Simulation summary

Within HSE, tin dioxide (P3_221, #154) is found to have a calculated energy band gap of 3.3 eV. In the lab, SnO2 (P42/mnm) shows a band gap of 3.64 eV.